monoclinic Li<sub>2</sub>CdSiS<sub>2</sub>Se<sub>2</sub> (Cc, no. 9), ε<sub>biax</sub> = -0.75% in the (001) plane by DFT-r2SCAN → V/N 22 Å^3/atom
Mg2TiPb (P4/mmm), on the lattice of Mg2TiHg by DFT-r2SCAN → elastic stiffness constant C<sub>13</sub> 49.80 GPa, elastic stiffness constant C<sub>33</sub> 153.2 GPa, elastic stiffness constant C<sub>44</sub> 61.49 GPa, Poisson's ratio (Voigt–Reuss–Hill average) 0.245, v<sub>L</sub> (polycrystal) 4.996 km s⁻¹, transverse elastic wave velocity in the polycrystal 2.905 km s⁻¹
tetragonal ZrWGe (P4/nmm, no. 129) by mBEEF → E<sub>f</sub> -0.5 eV/atom
Li3CuCl4 (R3m) by DFT-PBEsol → ε<sub>s</sub> 5